compound	system	method	remark	median log10 gas permeability over 5 cells (mol·m⁻¹·s⁻¹·Pa⁻¹, dilute limit, 25 °C)	median log10 gas permeability over 5 cells (mol·m⁻¹·s⁻¹·Pa⁻¹, dilute limit, 200 °C)	median log10 gas permeability over 5 cells (mol·m⁻¹·s⁻¹·Pa⁻¹, dilute limit, 400 °C)
vitreous GeSe₂	one Xe atom	transition-state theory on r²SCAN on r²SCAN+rVV10 geometries	not checked against measurements; a learned potential made the glass; uncertain by an order of magnitude or more; a real film may be far more permeable; in some cells what the saddle joins is unconfirmed, or counted from a lower form of the glass, or the top is approximate, as no saddle converged	-41.6	-31.5	-26.3